crystal  space group  system  functional  remark  smallest-magnitude principal value of the ¹⁴N hyperfine tensor [MHz]  ¹⁴N A-tensor eigenvalue of intermediate magnitude [MHz]  principal ¹⁴N hyperfine coupling constant of largest magnitude [MHz]  core spin-polarisation contribution to the ¹⁴N Fermi contact term [MHz]
wurtzite GaN  -  (O_N + V_N) complex, charge +1, spin 1/2, about Cs symmetry, nucleus: N with 4 Ga at 1.94 to 1.97 Å, 1.96 Å from the atom with the most spin, mean of 2 alike  DFT-HSE06  -  7.27  7.30  10.6  -0.87
2H-AlN  -  (Ca_Al + Zn_Al) complex, charge 0, spin 1, about C1 symmetry, nucleus: N with 2 Al at 1.86 Å, 1 Zn at 2.04 Å and 1 Ca at 2.20 Å, 3.8 Å from the atom with the most spin  DFT-HSE06  -  -5.98  -6.50  44.9  -17.1
c-boron nitride  -  Cu substituting for B, charge 0, spin 1, about C2v symmetry, nucleus: N with 4 B at 1.54 to 1.57 Å, 3.93 Å from the atom with the most spin, mean of 4 alike  DFT-HSE06  -  1.07  1.08  2.56  -0.40
β-Si3N4  P6_3/m  Pb_Si, charge -1, spin 1/2, about Cs symmetry, nucleus: N with 2 Si at 1.65 to 1.66 Å and 1 Pb at 2.15 Å, 2.15 Å from the atom with the most spin, mean of 2 alike  DFT-HSE06  this charge is never the stable one  55.2  55.5  83.7  -8.57